r2SCAN meta-GGA predicts that Ti3Ir2O10 in Pmma has a magnetic moment per atom of 0.0 μ_B/atom.
r2SCAN+rVV10 predicts that cesium lead indium bromide (Cs₆Pb₅InBr₁₈) in P1, No. 1 has a magnetic moment per atom of 0.0 μ_B/atom.
r2SCAN+rVV10 predicts that rubidium zinc beryllium telluride (Rb₂ZnBe₂Te₄) in Ibam, No. 72 has a formation energy from the elements of -0.8 eV atom⁻¹.
r2SCAN meta-GGA predicts that the (023) surface of AcS₃SeY₂ in Cmcm, No. 63 has a work function Φ of 3.6 eV.